First-principles data

Ca2LuS3 in P-3m1 by DFT-r2SCAN (remark: without LO-TO splitting) => ω_max(Γ) 313 1/cm
trigonal Ge3Ga3Sb3SeS2 in P31m, trigonal by rVV10 => lowest ω_opt(Γ) (< 0 if imaginary) 50.92 1/cm
orthorhombic GaAl2Sb3 in C222_1, orthorhombic by GW (G0W0@r²SCAN) => calculated minimum direct energy gap 1.615 eV
tetragonal BeCdGeO4 in I-4, tetragonal by MACE-MPA-0+D3(BJ) (machine-learned potential) => elastic tensor component C44 55.31 GPa, Poisson's ratio from the Hill-averaged bulk and shear moduli 0.289, polycrystalline longitudinal sound velocity 5.608 km s⁻¹, polycrystalline shear wave velocity 3.054 km s⁻¹, ΘD (elastic) 440.1 K